DFT results

Task: estimate the r2SCAN+D3(BJ) result for Ge$_{3}$Si (I$\bar{4}$2d).
Answer: calculated minimum direct band gap 0.901 eV

Task: estimate the HSE06 result for Sn substituting for Cd in chalcopyrite CdGeAs2 (I-42d) (1 in 8).
Answer: calculated HOMO-LUMO gap 0.000 eV

Q: What does HSE12s give for a (1 0 0)-oriented BaPtIn$_{3}$ surface (P4/nmm) (7.2 Å thick)?
A: The DOS within ~0.2 eV of E$_{F}$ is 0.592 states/eV per atom.

Q: What does HSE12 give for a (10$\bar{1}$0)-oriented CoMoP$_{2}$ surface (P6$_{3}$/mmc) (14.2 Å thick)?
A: The calculated E$_{gap}$ is 0.0 eV.

Q: What does r2SCAN+rVV10 give for a (11$\bar{2}$0)-oriented NiPtO$_{3}$ surface (R$\bar{3}$) (7.7 Å thick) (remark: not the ground state)?
A: The magnetic moment per atom is 0.3 μB/atom.

Task: estimate the PET-OMat-S (machine-learned potential) result for a neutral germanium-site vacancy (V$_{\mathrm{Ge}}$) (site 1 of 3) in SiGe (P2$_{1}$/m) (supercell size: 48 atoms, chemical potential limit: Ge-rich).
Answer: formation enthalpy 3.5 eV

Q: What does MS-PBEl give for Mg substituting for In in Ti3In (Pm-3n) (1 in 8) (remark: doubtful: it includes the strain energy of another functional's geometry)?
A: The substitutional energy is 1.7 eV.

Q: What does PET-OMAD-S (machine-learned potential) give for a (1 1 0)-oriented Y$_{4}$PtIn$_{3}$ surface (P4/mmm) (10.0 Å thick)?
A: The γ$_{surf}$ is 0.9 J/m2.

Task: estimate the AM05 result for Ga substituting for Ge in Hf2Ge (I4/mcm) (1 in 8).
Answer: DOS within ~0.4 eV of E$_{F}$ 0.518 states/eV per atom

Task: estimate the PBEsol result for silicon-site aluminum (Al$_{\mathrm{Si}}$) (next to 3 Co and 1 Ni) in TaCoNiSi$_{3}$ (R3m) (1 out of 12).
Answer: DOS within ~0.4 eV of E$_{F}$ 0.234 states/eV per atom

Q: What does r2SCAN+rVV10 give for indium-site mercury (Hg$_{\mathrm{In}}$) in LiInPb$_{2}$O$_{6}$ (R3) (1 out of 4)?
A: The total magnetization of the cell is 1 μB and the maximum spin magnetic moment on a single atom is 0.174 μB.

Q: What does HSE06 give for SrGe2O5 (C2/c)?
A: The calculated max. energy gap near E$_{F}$ is 4.341 eV and the calculated HOMO-LUMO gap is 4.341 eV.